Formula	Space group	Case	Theory	Remark	Result
CaAuBi	F-43m	-	PET-OMAD-S (machine-learned potential)	without LO-TO splitting	highest phonon wavenumber at q = 0 (without LO–TO splitting) 182 cm-1
Al$_{2}$N$_{3}$Sc	I$\bar{4}$m2	-1% uniaxial deformation along [110]	PBEsol	-	speed of sound (longitudinal, polycrystalline) 9.015 km/s; shear sound speed (polycrystalline) 4.530 km/s; Debye temperature derived from elastic moduli 667.5 K